DFT results

| crystal | symmetry | system | theory | result |
|---|---|---|---|---|
| Sn (tin) | Pm-3n, no. 223 | - | HSE06 hybrid DFT | density of states N(E) averaged over approximately EF ± 0.2 eV 0.496 states/eV per atom |
| Sn2Ge2SSe3 | Pm | +2% biaxial strain in the (001) plane | r2SCAN+rVV10 | E_strain 4.797 meV/atom; mean biaxial stress (tension positive) 1.482 GPa |